Simulation summary

compound & system & functional & remark & result \\
\hline
low-density a-InGaZnO4 (ρ = 5.53 g/cm³) & metal with a share of the trapped electrons at an O vacancy holding one H (charge -1; with two electrons trapped on metals) & HSE06 on r²SCAN geometries & such values missed their lab check, which had only other elements; a learned potential made the glass; some sites may ionize in a larger cell; some sites aren't minima in HSE06; some sites include a lasting rearrangement of the glass; most sites are probably less stable than at charge +1 & 32-site mean of the magnitude of C_Q = eQV_zz/h for In-115 where the atom in question is In 339 MHz; magnitude of the ¹¹⁵In NQCC C_Q, lowest of 32 In-occupied sites 151 MHz; ¹¹⁵In quadrupole coupling e²qQ/h (C_Q), largest magnitude among 32 sites occupied by In 594 MHz; ¹¹⁵In C_Q magnitude std. dev. (1σ, 32 In sites) 117 MHz; mean absolute ¹¹⁵In NQCC (C_Q) for the 12 sites with 3 O in the first coordination shell 378 MHz; mean absolute ¹¹⁵In NQCC (C_Q) for the 13 sites with 4 O in the first coordination shell 303 MHz \\
indium gallium oxide (amorphous, 2 In per 1 Ga) & metal with a share of the trapped electrons at an O vacancy (charge 0) & HSE06 on r²SCAN geometries & such values missed their lab check, which had only other elements; a learned potential made the glass; some sites may ionize in a larger cell; some sites aren't minima in HSE06; some sites include a lasting rearrangement of the glass & 40-site mean of the magnitude of C_Q = eQV_zz/h for In-115 where the atom in question is In 225 MHz; magnitude of the ¹¹⁵In NQCC C_Q, lowest of 40 In-occupied sites 28 MHz; ¹¹⁵In quadrupole coupling e²qQ/h (C_Q), largest magnitude among 40 sites occupied by In 424 MHz; ¹¹⁵In C_Q magnitude std. dev. (1σ, 40 In sites) 95 MHz; mean absolute ¹¹⁵In NQCC (C_Q) for the 5 sites with 3 O in the first coordination shell 296 MHz; mean absolute ¹¹⁵In NQCC (C_Q) for the 16 sites with 4 O in the first coordination shell 242 MHz \\